First-principles data

Cu<sub>3</sub>Ga<sub>3</sub>Te<sub>4</sub>Se<sub>2</sub> (space group Cc) was studied in r2SCAN+rVV10, where its C<sub>11</sub> equals 115 GPa, its C<sub>12</sub> equals 35.4 GPa, its C<sub>13</sub> equals 35.7 GPa, its C<sub>22</sub> equals 108 GPa, its C<sub>23</sub> equals 42.1 GPa and its C<sub>33</sub> equals 107 GPa.
SrGeF<sub>6</sub> (space group R-3) was studied in r²SCAN, where its C<sub>11</sub> equals 25.3 GPa, its C<sub>12</sub> equals -4.7 GPa, its C<sub>13</sub> equals 9.2 GPa, its C<sub>33</sub> equals 39.8 GPa, its C<sub>44</sub> equals 25.6 GPa and its C<sub>14</sub> equals -11.3 GPa.
Within r²SCAN, CuMnVS<sub>4</sub> (space group Imma) is found to have a C<sub>11</sub> of 149 GPa, a C<sub>12</sub> of 58.0 GPa, a C<sub>13</sub> of 68.2 GPa, a C<sub>22</sub> of 152 GPa, a C<sub>23</sub> of 72.7 GPa and a C<sub>33</sub> of 138 GPa.
SrBi<sub>2</sub>PdO<sub>6</sub> (space group R3) was studied in r²SCAN (remark: elastically unstable), where its C<sub>15</sub> equals -37.7 GPa.
RbNaLi<sub>6</sub>Si<sub>2</sub>O<sub>8</sub> (space group C2/m) was studied in r²SCAN, where its C<sub>46</sub> equals 1.7 GPa.
LaYCrN4 (space group P21/m) was studied in r²SCAN, where its C<sub>44</sub> equals 41.7 GPa, its C<sub>55</sub> equals 67.9 GPa, its C<sub>66</sub> equals 11.4 GPa, its C<sub>15</sub> equals -35.6 GPa, its C<sub>25</sub> equals -6.4 GPa and its C<sub>35</sub> equals -14.1 GPa.
Bi14Mo5O36 (space group C2) was studied in r²SCAN, where its C<sub>46</sub> equals 2.5 GPa.
Within r²SCAN, KCo<sub>2</sub>In<sub>9</sub> (space group P6/mmm) is found to have a C<sub>11</sub> of 104 GPa, a C<sub>12</sub> of 39.4 GPa, a C<sub>13</sub> of 25.2 GPa, a C<sub>33</sub> of 89.0 GPa and a C<sub>44</sub> of 36.6 GPa.
Within r²SCAN, Pb<sub>3</sub>Cu<sub>3</sub>(PO<sub>4</sub>)<sub>4</sub> (space group C2/c) is found to have a C<sub>11</sub> of 138 GPa, a C<sub>12</sub> of 38.7 GPa, a C<sub>13</sub> of 61.4 GPa, a C<sub>22</sub> of 98.7 GPa, a C<sub>23</sub> of 43.1 GPa and a C<sub>33</sub> of 122 GPa.
Within r2SCAN+rVV10, La4AsS3 (space group Pm-3m) is found to have a C<sub>11</sub> of 201 GPa, a C<sub>12</sub> of 23.9 GPa and a C<sub>44</sub> of 28.3 GPa.
Within r2SCAN+rVV10, C<sub>20</sub>H<sub>16</sub>N<sub>4</sub>O<sub>16</sub>Pr<sub>2</sub> (space group P-1) is found to have a C<sub>45</sub> of 4.1 GPa, a C<sub>46</sub> of 0.1 GPa and a C<sub>56</sub> of -10.2 GPa.
Within r2SCAN+U, Mg<sub>7</sub>NiSi<sub>4</sub>O<sub>16</sub> (space group P-1) is found to have a C<sub>11</sub> of 333 GPa, a C<sub>12</sub> of 76.7 GPa, a C<sub>13</sub> of 73.7 GPa, a C<sub>22</sub> of 239 GPa, a C<sub>23</sub> of 75.8 GPa and a C<sub>33</sub> of 207 GPa.
Within r²SCAN, Ca<sub>3</sub>LaIr<sub>2</sub> (space group C2/m) is found to have a C<sub>11</sub> of 59.6 GPa, a C<sub>12</sub> of 44.1 GPa, a C<sub>13</sub> of 35.0 GPa, a C<sub>22</sub> of 80.9 GPa, a C<sub>23</sub> of 43.2 GPa and a C<sub>33</sub> of 76.5 GPa.
Within r²SCAN, Sc<sub>3</sub>Ni<sub>2</sub>Au (space group P4/mmm) is found to have a C<sub>11</sub> of 173 GPa, a C<sub>12</sub> of 82.3 GPa, a C<sub>13</sub> of 90.8 GPa, a C<sub>33</sub> of 172 GPa, a C<sub>44</sub> of 43.6 GPa and a C<sub>66</sub> of 45.4 GPa.
Within r2SCAN+rVV10, C<sub>18</sub>H<sub>22</sub>N<sub>4</sub>O<sub>4</sub> (space group P-1) is found to have a C<sub>11</sub> of 27.1 GPa, a C<sub>12</sub> of 32.2 GPa, a C<sub>13</sub> of 15.2 GPa, a C<sub>22</sub> of 65.4 GPa, a C<sub>23</sub> of 15.6 GPa and a C<sub>33</sub> of 19.4 GPa.
Within r2SCAN+rVV10, YSc<sub>5</sub>Sb<sub>6</sub> (space group C2/m) is found to have a C<sub>11</sub> of 123 GPa, a C<sub>12</sub> of 38.0 GPa, a C<sub>13</sub> of 51.6 GPa, a C<sub>22</sub> of 123 GPa, a C<sub>23</sub> of 51.9 GPa and a C<sub>33</sub> of 109 GPa.
Within r²SCAN, Ti<sub>2</sub>Au<sub>3</sub>Zn<sub>3</sub> (space group R3m) is found to have a C<sub>11</sub> of 218 GPa, a C<sub>12</sub> of 118 GPa, a C<sub>13</sub> of 90.2 GPa, a C<sub>33</sub> of 241 GPa, a C<sub>44</sub> of 26.0 GPa and a C<sub>14</sub> of -32.8 GPa.
Within r²SCAN, Hf4TiRh3 (space group Pmmm) is found to have a C<sub>44</sub> of 75.9 GPa, a C<sub>55</sub> of 56.1 GPa and a C<sub>66</sub> of 54.2 GPa.
Ca4PtGa3 (space group Pmm2) was studied in r²SCAN, where its C<sub>44</sub> equals 25.3 GPa, its C<sub>55</sub> equals 25.4 GPa and its C<sub>66</sub> equals 32.6 GPa.
Within r²SCAN, NdCuSn (space group P6<sub>3</sub>mc) is found to have a C<sub>11</sub> of 151 GPa, a C<sub>12</sub> of 53.5 GPa, a C<sub>13</sub> of 54.5 GPa, a C<sub>33</sub> of 86.6 GPa and a C<sub>44</sub> of 62.6 GPa.
Within r2SCAN+rVV10, SrCa<sub>3</sub>Ni (space group P-1) is found to have a C<sub>24</sub> of 3.8 GPa, a C<sub>25</sub> of -1.1 GPa, a C<sub>26</sub> of -7.3 GPa, a C<sub>34</sub> of -2.5 GPa, a C<sub>35</sub> of -2.3 GPa and a C<sub>36</sub> of 0.9 GPa.
Within r²SCAN, MgHf<sub>5</sub>N<sub>6</sub> (space group C2/m) is found to have a C<sub>44</sub> of 193 GPa, a C<sub>55</sub> of 196 GPa, a C<sub>66</sub> of 179 GPa, a C<sub>15</sub> of -26.8 GPa, a C<sub>25</sub> of 28.7 GPa and a C<sub>35</sub> of -0.6 GPa.
Pt<sub>4</sub>AlSi<sub>3</sub> (space group Pm) was studied in r²SCAN, where its C<sub>44</sub> equals 108 GPa, its C<sub>55</sub> equals 104 GPa, its C<sub>66</sub> equals 63.1 GPa, its C<sub>15</sub> equals 5.0 GPa, its C<sub>25</sub> equals 2.7 GPa and its C<sub>35</sub> equals -0.1 GPa.
Within r2SCAN+rVV10, Ru(CO)<sub>6</sub>(BF<sub>4</sub>)<sub>2</sub> (space group I4/m) is found to have a C<sub>16</sub> of -0.6 GPa.